DFT (r2SCAN) run on Co4Ni4PtAl (Cmmm) finished: mean formation energy of a set of vacancies = 1.57 eV
DFT (r2SCAN) run on ScMgPt2 (Fm-3m) finished: mean formation energy of a set of vacancies = 1.27 eV
DFT (r2SCAN) run on Zr4NbGe3 (I4/mcm) finished: mean formation energy of a set of vacancies = 2.19 eV
DFT (r2SCAN) run on TiFeCo (Imma) finished: mean formation energy of a set of vacancies = 2.08 eV
DFT (r2SCAN) run on Sc2CoSi2 (C2/m) finished: mean formation energy of a set of vacancies = 2.11 eV
DFT (r2SCAN) run on TiNb2WMoTc2 (Pnma) finished: mean formation energy of a set of vacancies = 3.44 eV
DFT (r2SCAN) run on Zr6Ru6OsAl (R-3) finished: mean formation energy of a set of vacancies = 2.53 eV
DFT (r2SCAN) run on L12 Hf3Al finished: mean formation energy of a set of vacancies = 2.31 eV
DFT (r2SCAN) run on Ti2V3Tc4 (P-3m1) finished: mean formation energy of a set of vacancies = 3.12 eV
DFT (r2SCAN) run on Ta2ReAl3 (P6_3/mmc) finished: mean formation energy of a set of vacancies = 2.38 eV
DFT (r2SCAN) run on Y2Zn (Pnma) finished: mean formation energy of a set of vacancies = 1.57 eV
DFT (r2SCAN) run on Hf2MoAl3 (P6_3/mmc) finished: mean formation energy of a set of vacancies = 2.47 eV